Calculations on Cd₂SnGeP₄ (space group #82) with r2SCAN meta-GGA yield a Cd-projected ⟨ωph⟩ of 99 cm-1, a Sn-projected ⟨ωph⟩ of 136 cm-1, a Ge-projected ⟨ωph⟩ of 190 cm-1 and a P-projected ⟨ωph⟩ of 290 cm-1.

With r2SCAN meta-GGA, we obtain for Ti5Ge3 (space group P63/mcm) an orientation-averaged linear CTE (100 K) of 4.6 10⁻⁶/K, an orientation-averaged linear CTE (200 K) of 7.7 10⁻⁶/K, an orientation-averaged linear CTE (300 K) of 8.6 10⁻⁶/K, an orientation-averaged linear CTE (400 K) of 9.0 10⁻⁶/K, an orientation-averaged linear CTE (500 K) of 9.3 10⁻⁶/K and an orientation-averaged linear CTE (700 K) of 9.5 10⁻⁶/K.

With r²SCAN+U, we obtain for Ba₂Ni(BO₃)₂ (space group #12) (at 300 K) a κL of 2.8 W/(m·K), a monoisotopic lattice thermal conductivity of 2.8 W/(m·K), a κph with boundary scattering for 100 nm grains of 2.4 W/(m·K), a lattice thermal diffusivity of 1.2 mm²/s, an isochoric heat capacity Cv of 2.34 MJ/(m³ K) and a heat-capacity-weighted anharmonic phonon linewidth as a percentage of frequency of 2.8.

With r2SCAN meta-GGA, we obtain for La₅O₂NS₄ (space group #12) (at 600 K) a 3rd-order/2nd-order force ratio in percent for thermal displacements with classical statistics of 20, a % of heat-carrying phonon scattering from 4ph processes of 12 and a wave-like tunneling share of κL in percent of 22.